DFT results

At the B3LYP-D4/C-PCM level, the first transition state for hydrolysis of the Ga-P bond of the GaP cluster model Ga(OH)$_{2}$(H$_{2}$O)-PH$_{2}$ in aqueous solution (2 further explicit waters, in pure water, hydrolysis; at this point: H transfer) shows a gallium–phosphorus separation along the bond to the leaving group of 2.375 Å and a magnitude of the imaginary vibrational frequency of 1180 cm^-1.